Crystal; Case; Functional; Remark; Result
gaseous SeOF3; name: trifluorooxoselenium; PBE0-D3(BJ)//ωB97X-D3(BJ); not checked against measurements; "vertical IP 12.24 eV; adiabatic ionization potential 10.36 eV; vertical electron affinity 3.90 eV; first VDE of the corresponding monoanion 5.52 eV"
an O vacancy in amorphous In2O3; Fermi level at the conduction band minimum, against ½O2; HISS; "a learned potential made the glass; not checked against measurements"; formation energy standard deviation among defect sites, charge +2 0.68 eV
outward diffusion of H at the Si-terminated C54-TiSi2(111) surface; axes a < b < c, 1.5 H atoms/nm², from its most stable site 2.15 to 4.3 Å deep to that up to 2.15 Å deep, no tunneling; rev-vdW-DF2 + harmonic transition-state theory; "not checked against measurements; the clean surface is partly reconstructed"; "log₁₀(k/s⁻¹) at 200 °C 9.4; log₁₀(k/s⁻¹) at 300 °C 10.1; log₁₀(k/s⁻¹) at 400 °C 10.6"
reaction Al(EtCp)* → Al* + (EtCp)* on Al/Co-terminated CoAl(110); -; r2SCAN+rVV10//rev-vdW-DF2; "the same calculation in rev-vdW-DF2 missed its lab check; DFT didn't follow the whole path; the slab's lower magnetic state isn't used"; "energy barrier for the surface reaction from the adsorbed initial state 1.08 eV; transition-state energy referenced to the vapour-phase reactant -2.62 eV"